Simulation summary

According to r2SCAN with independent particles and G0W0's gap, at 589 nm, Sn6SiO8 (F-43m) has a double refraction at 589 nm (if that is longer than the direct-gap wavelength) of 0.000 and a real part of the refractive index at 589 nm (provided the direct gap exceeds the photon energy) of 2.25.
At the r2SCAN with independent particles and HSE06's gap, at 589 nm level, GaAsHCl (P3m1) shows a double refraction at 589 nm (if that is longer than the direct-gap wavelength) of 0.699 and a real part of the refractive index at 589 nm (provided the direct gap exceeds the photon energy) of 2.57.
At the r2SCAN with independent particles and HSE06's gap, at 589 nm level, YSiHBrF3 (P2/m) shows a double refraction at 589 nm (if that is longer than the direct-gap wavelength) of 0.292 and a real part of the refractive index at 589 nm (provided the direct gap exceeds the photon energy) of 1.76.
According to r2SCAN+rVV10 with independent particles and HSE06's gap, at 589 nm, silver indium sulfide (R$\bar{3}$m) has a double refraction at 589 nm (if that is longer than the direct-gap wavelength) of 0.178 and a real part of the refractive index at 589 nm (provided the direct gap exceeds the photon energy) of 2.67.
According to r2SCAN with independent particles and HSE06's gap, at 589 nm, alpha-Hg2MoO4 (C2/c) has a double refraction at 589 nm (if that is longer than the direct-gap wavelength) of 0.637 and a real part of the refractive index at 589 nm (provided the direct gap exceeds the photon energy) of 2.67.
At the r2SCAN with independent particles and G0W0's gap, at 589 nm level, LiLuMg$_{18}$Se$_{16}$S$_{4}$ (P4/m) shows a double refraction at 589 nm (if that is longer than the direct-gap wavelength) of 0.007 and a real part of the refractive index at 589 nm (provided the direct gap exceeds the photon energy) of 2.35.
According to r2SCAN with independent particles and G0W0's gap, at 589 nm, Mg$_{6}$NbO$_{8}$ (Cmmm) has a double refraction at 589 nm (if that is longer than the direct-gap wavelength) of 0.272 and a real part of the refractive index at 589 nm (provided the direct gap exceeds the photon energy) of 1.87.
At the r2SCAN+rVV10 with independent particles and HSE06's gap, at 589 nm level, Dy$_{9}$S$_{8}$F$_{11}$ (P6$_{3}$/mmc) (remark: 4f levels left out) shows a double refraction at 589 nm (if that is longer than the direct-gap wavelength) of 0.005 and a real part of the refractive index at 589 nm (provided the direct gap exceeds the photon energy) of 2.28.
According to r2SCAN with independent particles and HSE06's gap, at 589 nm, NaCl-type barium oxide has a double refraction at 589 nm (if that is longer than the direct-gap wavelength) of 0.000 and a real part of the refractive index at 589 nm (provided the direct gap exceeds the photon energy) of 1.97.
According to r2SCAN with independent particles and HSE06's gap, at 589 nm, Zr2O3S (P4/nmm) has a double refraction at 589 nm (if that is longer than the direct-gap wavelength) of 0.053 and a real part of the refractive index at 589 nm (provided the direct gap exceeds the photon energy) of 2.79.
At the r2SCAN+rVV10 with independent particles and G0W0's gap, at 589 nm level, LiGaAs$_{4}$ (F222) shows a double refraction at 589 nm (if that is longer than the direct-gap wavelength) of 0.740 and a real part of the refractive index at 589 nm (provided the direct gap exceeds the photon energy) of 4.05.